Interstitial carbon in m-HfO2 (net spin moment: 1 μB for charge -1, 0 μB for charge -2, metastable defect configuration for charge -1) was studied in HISS (remark: one charge is never the lowest (negative U); such values missed their lab check), where its relaxation energy (charge -1, from the geometry of charge -2) equals 1.22 eV, its Huang Rhys factor (charge -1, from the geometry of charge -2) equals 36, its effective phonon energy (charge -1, along the -1/-2 configuration coordinate) equals 28 meV, its relaxation energy (charge -2, from the geometry of charge -1) equals 1.25 eV, its Huang Rhys factor (charge -2, from the geometry of charge -1) equals 32 and its effective phonon energy (charge -2, along the -1/-2 configuration coordinate) equals 34 meV.